Crystal & Case & Theory & Remark & Result \\
\hline
hydroxylated monoclinic-phase HfO$_{2}$(001) at 7.6 bridging OH per nm² & reaction O-H* + SiH2(NEt2)2 → O-SiH2(NEt2)* + HNEt2 (first ligand exchange), cell area 1.06 nm² & RPBE//r²SCAN+rVV10 & not checked against measurements & adsorption energy before reaction (negative if bound) 0.79 eV; reaction energy (from the separated reactants to the separated products) 0.45 eV; reaction energy (from the separated reactants to the separated products, at the best site found) -0.25 eV; reaction energy (from the separated reactants to the adsorbed products, before desorption) 0.80 eV; desorption energy of the gaseous product -0.36 eV \\
dimerized Si(100) slab (2×1 reconstruction, one terminal H per dimer atom) & band of the rock of CH3 bonded to C (mixed with the N-C stretch of CH3 bonded to N; the higher in wavenumber of 2 such; one mode per cell) at the reacting site after the step Si-H* + Hf(NEtMe)4 → Si-Hf(NEtMe)3* + HNEtMe, 1.2 nm² surface cell & r²SCAN+rVV10 & not checked against measurements; the product may have lower forms & infrared intensity (per cell, field normal to the surface) 1.8 km/mol \\
α-cristobalite SiO2(101) with 2.4 OSiMe3 and 2.4 OH per nm² & reaction O-H* + ZnEt2 → O-ZnEt* + C2H6 (first ligand exchange), 1.63 nm² cell & rev-vdW-DF2//r²SCAN+rVV10 & r2SCAN+rVV10 missed its lab check on barriers & activation barrier (from the adsorbed state) 0.87 eV; transition-state energy (relative to the separated reactants) 0.26 eV; reverse barrier (from the adsorbed products) 1.74 eV; overall barrier (largest rise from any state to a later one, desorption included) 0.87 eV \\